Calculated properties

Task: estimate the MACE-MPA-0+D3(BJ) (machine-learned potential) result for monoclinic Rb4IrO4 [C2/m].
Answer: energy of formation -1.36 eV/atom

Task: estimate the r2SCAN meta-GGA result for orthorhombic Ca4Au4AlCd [Pmmm].
Answer: energy of formation -0.71 eV/atom

Task: estimate the GGA-PBEsol result for orthorhombic HfNb2Ga4 [Immm].
Answer: energy of formation -0.37 eV/atom

Q: What does MACE-MPA-0 (machine-learned potential) give for hexagonal HgO [P63mc] (remark: doubtful: it relaxed to a cell whose proportions differ from the given one's by over 8%)?
A: The energy of formation is -0.32 eV/atom.
In the lab, HgO (Pnma) shows a formation enthalpy of -90.79 kJ/mol (298 K).

Task: estimate the r2SCAN meta-GGA result for trigonal Cs3RbK2P2 [P3m1].
Answer: energy of formation -0.32 eV/atom

Q: What does GGA-PBEsol give for tetragonal ScCuNiGe2 [I-4m2]?
A: The energy of formation is -0.53 eV/atom.

Task: estimate the WC result for tetragonal InMnRh2 [P4/mmm] (remark: doubtful: it includes the strain energy of another functional's geometry).
Answer: energy of formation -0.26 eV/atom

Q: What does r2SCAN meta-GGA give for monoclinic Si5GeP8 [Cc] (remark: doubtful: it includes the strain energy of another functional's geometry)?
A: The energy of formation is 0.00 eV/atom.